Simulation summary

When Cs3K2AuSb2 [R-3m] (+2.4% biaxial strain in (0001), no Poisson relaxation) is calculated with RS-DDH, the theoretical band-gap energy is 1.65 eV.

When Ti3Ru3IrRh2Al3 [Imm2] is calculated with r2SCAN, the average distance between Ir and its 8 nearest neighbours is 2.623 Å.

When ZrHfNbN3 [P3m1] is calculated with PBEsol, the bulk modulus B0 is 292 GPa.

When Y2Cu2Ga [Cmmm] is calculated with TM, the theoretical band-gap energy is 0.00 eV.